W$_{2}$MoO$_{7}$ (space group P1, no. 1); r²SCAN+U+rVV10; volumetric mass density 8.11 g/cm^3; energy relative to competing phases 26 meV atom⁻¹
BiCrGeO$_{5}$ (space group Pbam, no. 55); r2SCAN; volumetric mass density 7.36 g/cm^3; cohesive energy 4.86 eV per atom
Y$_{3}$BiO$_{6}$ (space group I4$_{1}$/acd, no. 142); r²SCAN+rVV10; volumetric mass density 6.36 g/cm^3; energy relative to competing phases 21 meV atom⁻¹; cohesive energy 6.53 eV per atom
GeO2 (space group I4/m); r2SCAN; volumetric mass density 5.10 g/cm^3; energy relative to competing phases 67 meV atom⁻¹; cohesive energy 4.94 eV per atom [expt.: GeO2 (amorphous): density = 3.638 g/cm³; GeO2 (phase not stated): cohesive energy = 5.01 eV per atom (heats of formation)]